Calculated properties

rev-vdW-DF2 run on bare Au(111), ordered monolayer of the amine C6H7N (R-NH2 → RNH2*, R = phenyl) (remark: this kind of calculation missed its lab check; without the herringbone reconstruction; at one density or more, no molecule is bonded to the surface; at one density or more, not every molecule is bonded to the surface) finished: packing density with the lowest energy per molecule (out of 3.43, 3.92 and 4.58) = 3.92 molecules/nm²
rev-vdW-DF2 run on bare Ta(110), ordered monolayer of the amine C6H7N (R-NH2 → RNH2*, R = phenyl) (remark: this kind of calculation missed its lab check; at one density or more, not every molecule is bonded to the surface; at one density or more, a ring has leant over, and binds through its carbons) finished: packing density with the lowest energy per molecule (out of 3.72, 4.35 and 5.21) = 3.72 molecules/nm²
BEEF-vdW on rev-vdW-DF2 geometries run on bare Cu(110) substrate, ordered monolayer of the phosphonic acid C10H6F17O3P (R-PO(OH)2 → RPO3H* + ½ H2, R = 1H,1H,2H,2H-perfluorodecyl) (remark: this kind of calculation missed its lab check) finished: packing density with the lowest energy per molecule (out of 2.79, 3.19 and 3.72) = 3.72 molecules/nm²
optB88-vdW on rev-vdW-DF2 geometries run on unfunctionalized TiC(100), ordered monolayer of the carboxylic acid C9H18O2 (R-COOH → RCOO* + ½ H2, R = octyl) (remark: this kind of calculation missed its lab check) finished: packing density with the lowest energy per molecule (out of 3.57, 4.29 and 5.36) = 4.29 molecules/nm²
r2SCAN+rVV10 on rev-vdW-DF2 geometries run on unfunctionalized RuAl(110), ordered monolayer of the phosphonic acid C2H7O3P (R-PO(OH)2 → RPO3H* + ½ H2, R = ethyl) (remark: this kind of calculation missed its lab check; r2SCAN+rVV10's magnetism here may be an artefact) finished: packing density with the lowest energy per molecule (out of 3.19 and 3.99) = 3.99 molecules/nm²